Simulation summary

| compound | case | theory | remark | result |
|---|---|---|---|---|
| HfSSe (Se-Hf-S from the bottom) on GaSe bilayer with the GaSe layer on AbbA and the HfSSe layer on BaC sites | stacking sequence read from the bottom up, capital letters denote anions, lattice-matched by strain | optB86b-vdW | not checked against measurements | valence band maximum relative to the vacuum above -5.871 eV; conduction band minimum relative to the vacuum above -5.099 eV |
| an antiparallel bilayer of MgCl2 on GaS in AbbA CbA stacking | sites lettered from the bottom, anions in capitals, strained to a common lattice | r²SCAN+rVV10 | not checked against measurements | valence band maximum relative to the vacuum above (at 0.25 of the way from Γ to K) -6.339 eV; share of the valence band maximum on layer 1 from the bottom 98 %; share of the valence band maximum on layer 2 from the bottom 2 %; conduction band minimum relative to the vacuum above (at M) -3.627 eV; share of the conduction band minimum on layer 1 from the bottom 100 %; share of the conduction band minimum on layer 2 from the bottom 0.00 % |
| two CdI2-type PbBr2 monolayers stacked antiparallel in AbC AcB stacking | stacking listed bottom to top, anions in uppercase | LDA | not checked against measurements | valence band maximum relative to the vacuum above -6.967 eV; conduction band minimum relative to the vacuum above -4.508 eV |
| single-layer HfS2 capped with an oppositely oriented MgCl2 monolayer in the AbC AcB arrangement | stacking sequence read from the bottom up, capital letters denote anions, lattice-matched by strain | rev-vdW-DF2 with spin-orbit coupling | not checked against measurements | valence band maximum relative to the vacuum above (at Γ) -6.367 eV; share of the valence band maximum on layer 1 from the bottom 100 %; share of the valence band maximum on layer 2 from the bottom 0.00 %; conduction band minimum relative to the vacuum above (at M) -5.246 eV; share of the conduction band minimum on layer 1 from the bottom 100 %; share of the conduction band minimum on layer 2 from the bottom 0.00 % |
| 5-layer stack of InSe in AbbA BccB CaaC AbbA CaaC stacking | stacking listed bottom to top, anions in uppercase | HSE06 on r²SCAN+rVV10 geometries | not checked against measurements | valence band maximum relative to the vacuum above (at 0.09 of the way from Γ to M) -5.878 eV; share of the valence band maximum on layer 1 from the bottom 10 %; share of the valence band maximum on layer 2 from the bottom 25 %; share of the valence band maximum on layer 3 from the bottom 32 %; share of the valence band maximum on layer 4 from the bottom 24 %; share of the valence band maximum on layer 5 from the bottom 9 % |
| single-layer SiS with the SnS-type structure | relaxed from a polar initial structure | LDA | not checked against measurements; another form is lower than the polar one | valence band maximum relative to the vacuum above -5.391 eV; conduction band minimum relative to the vacuum above -4.308 eV |
| bilayer of PtSSe (S-Pt-Se from the bottom) in AbC AbC stacking | stacking listed bottom to top, anions in uppercase | optB86b-vdW | not checked against measurements | valence band maximum relative to the vacuum above -4.885 eV; conduction band minimum relative to the vacuum above -4.395 eV |
| α-In2Se3-type single layer of AlGaSeTe2 whose five atomic planes run Te, Al, Se, Ga, Te from the bottom up | polar form = fourfold metal below, reversed form = fourfold metal above, evaluated at the polar form's lattice | HSE06 on r²SCAN+rVV10 geometries | not checked against measurements; the polar form is unstable | valence band maximum relative to the vacuum above (at Γ) -4.661 eV; conduction band minimum relative to the vacuum above (at M) -3.257 eV |